When W(CO)6* → W(CO)5* + CO* on Si-terminated tetragonal WSi2(112) is calculated with rev-vdW-DF2 (remark: the barrier may be far too high, as the path may not begin at the reactant's lowest pose), the W-C distance in the transition state (breaking bond) is 2.74 Å, the magnitude of the transition state's imaginary frequency (rigid slab) is 7 cm-1, the net Bader charge on the adsorbate in the transition state is -1.85 e and the zero-point correction to the forward barrier is -0.01 eV. When the reaction WCp2* + H* → W(Cp)* + CpH* on W(110) is calculated with rev-vdW-DF2 (remark: the saddle is only one stage's, and another may be higher; DFT didn't follow the whole path), the W-C distance in the transition state (breaking bond) is 2.85 Å, the C-H distance in the transition state (forming bond) is 1.10 Å, the magnitude of the transition state's imaginary frequency (rigid slab) is 88 cm-1, the net Bader charge on the adsorbate in the transition state is -1.06 e and the zero-point correction to the forward barrier is 0.15 eV.